First-principles data

[transition-state theory on rev-vdW-DF2//r2SCAN+rVV10] OH-terminated SiO2(101) (α-cristobalite, single silanols, 4.9 OH nm⁻²), etch step (*O)3HfF + HCl(g) → (*O)2HfClF···*OH (HCl adding across the Hf-O back bond; Hf in place of the reacting Si atom), 1.63 nm² cell (remark: r2SCAN+rVV10 missed its lab check on barriers): log₁₀[r(1 Torr, 250 °C)/s⁻¹] for reaction from the gas phase (r per free site) = 4.2, log₁₀[r(1 Torr, 600 °C)/s⁻¹] for reaction from the gas phase (r per free site) = 3.5
[transition-state theory on RPBE//r2SCAN+rVV10] Si(111) with one H on each top Si atom, etch step (*Si)SiH3 + H2O(g) → *SiH + SiH3(OH)(g) (H2O breaking the last Si-Si back bond), 1.15 nm² cell (remark: r2SCAN+rVV10 missed its lab check on barriers): log10 of the rate of passing over the activation barrier in s⁻¹ per available site, gas reactant at 1 Torr, 25 °C = -24.6, log10 of the rate of passing over the activation barrier in s⁻¹ per available site, gas reactant at 1 Torr, 250 °C = -13.1, log10 of the rate of passing over the activation barrier in s⁻¹ per available site, gas reactant at 1 Torr, 600 °C = -6.8